First-principles data

Q: What does r2SCAN+D3(BJ) give for MoS2Se2Ta in P-6m2 (under biaxial strain of -0.8% in the (0001) plane)?
A: The unit-cell parameter a is 3.285 Å, the cell length c is 12.62 Å, the mass density is 7.026 g/cc, the mean distance to the closest neighbouring atom is 2.490 Å, the shortest Ta–neighbor distance in the first coordination shell is 2.458 Å and the longest Ta–neighbour distance in the first coordination sphere is 2.458 Å.

Task: estimate the PBEsol result for Mg5Sn3 in P4/mmm (same cell size and shape as Cd5Sn3).
Answer: bulk modulus 44 GPa

Q: What does r2SCAN give for TaPt6Pb in Amm2?
A: The calculated energy band gap is 0.00 eV.

Q: What does rVV10 give for C4Cl4S3 in P-1 (+1.5% biaxial strain in the (001) plane, other dimensions held)?
A: The strain energy per atom is 0.870 meV atom⁻¹ and the mean in-plane normal stress in the tension-positive convention is 0.439 GPa.

Q: What does PBEsol give for Cs3FH2 in Cmmm?
A: The average volume per atom is 28.7 Å^3/atom.

Q: What does PBEsol give for LaCmBr3Cl3 in P-6 (+1.5% uniaxial deformation along [11-20])?
A: The average volume per atom is 27.1 Å^3/atom.

Q: What does HSE06 give for LaMg2O6Ta in R-3 (remark: doubtful)?
A: The orientationally averaged effective hole mass (harmonic average) is 2.538 m_0.

Task: estimate the MACE-MPA-0 (machine-learned potential) result for Cd2S7Sn5 in R3m.
Answer: average volume per atom 32.3 Å^3/atom

Task: estimate the EV93 result for InSe in C2/m (+2% uniaxial deformation along [100]).
Answer: calculated minimum direct band gap 1.670 eV
Experiment gives unstrained InSe (hexagonal layered) a smallest direct gap of 1.4 eV.

Task: estimate the HSE06 result for GdTe2 in P4/nmm (-1% uniaxial deformation along [001]) (remark: doubtful).
Answer: near-Fermi-level density of states (DOS, window half-width ≈ 0.2 eV) 0.150 states/eV per atom

Task: estimate the PBEsol result for CrCu3 in Pmmn (under biaxial strain of +1% in the (001) plane).
Answer: unit-cell parameter a 4.232 Å, cell parameter along the b axis 5.288 Å, cell length c 4.380 Å, mass density 8.223 g/cc, mean distance to the closest neighbouring atom 2.520 Å and shortest Cu–neighbor distance in the first coordination shell 2.511 Å

Q: What does PBEsol give for Al2Cu3RhTi2 in P3m1?
A: The formation energy from the elements is -0.40 eV/atom.

Task: estimate the PBEsol0 result for Al3Cd2CrO8 in R-3m.
Answer: maximum site-projected spin moment 2.900 μ_B

Task: estimate the PBEsol+DMFT result for Au9Cu2Fe in P4/mmm (same cell size and shape as FePt9Cu2).
Answer: maximum long-time d-shell magnetic moment in the paramagnetic phase 2.745 μ_B and largest equal-time local magnetic moment of any d shell 2.848 μ_B

Q: What does rVV10 give for TaMnSe5 in P21/m (remark: not the ground state)?
A: The average volume per atom is 22.5 Å^3/atom.

Q: What does LDA give for Au4CuGa2Mn in P4/mmm (same cell size and shape as MnRh4CuGa2)?
A: The net spin moment is 0.40 μB per atom.